Computed values

compound	space group	case	method	remark	result
monoclinic VSi2O6(001) slab	C2/c	10.0 Å slab	r²SCAN+rVV10	-	total magnetic moment per atom 0.11 μ_B/atom
stannite HgCu2GeS4	I-42m	Se dopant on a Cu site (Se_Cu), 1 of 8 replaced	PET-OMat-S (machine-learned potential)	-	substitution energy E_sub 2.17 eV
tetragonal U-Ir-Sn compound U2Ir2Sn(100) slab	P4/mbm	3.8 Å slab	DFT (LDA)	-	density of electronic states g(E) within roughly 0.2 eV on either side of the Fermi level 2.279 states/eV per atom; degree of spin polarisation around EF 51.95 %; highest spin moment of any atom 1.407 μB
hexagonal Ta-Zn compound TaZn2	P6_3/mmc	Hg dopant on a Zn site (Hg_Zn) (6-fold site), 1 of 24 replaced	r²SCAN+SOC	doubtful: it includes the strain energy of another functional's geometry	substitution energy E_sub 0.96 eV
orthorhombic beryllium zinc iodide (BeZnI4)	I222	Cd dopant on a Zn site (Cd_Zn), 1 of 8 replaced	DD-RSH-CAM	-	calculated widest gap in the density of states around EF 5.612 eV; calculated gap between the highest occupied and lowest unoccupied levels 5.612 eV
cubic Sc-Rh-Zn compound Sc2RhZn(110) slab	Fm-3m	6.9 Å slab	DFT (r2SCAN)	-	density of electronic states g(E) within roughly 0.2 eV on either side of the Fermi level 0.740 states/eV per atom
karelianite (vanadium sesquioxide)	-	W dopant on a vanadium site (W_V), 1 of 16 replaced	r²SCAN+rVV10	-	density of electronic states g(E) within roughly 0.4 eV on either side of the Fermi level 0.467 states/eV per atom; degree of spin polarisation around EF 77.42 %; total spin moment ms of the cell 27.03 μB; highest spin moment of any atom 1.659 μB
In2Al2AsSb3	Pm	neutral As-on-Al antisite (next to 1 As and 3 Sb), 32-atom cell, from the pure elements	DFT (PBEsol)	-	defect formation enthalpy ΔHf 1.43 eV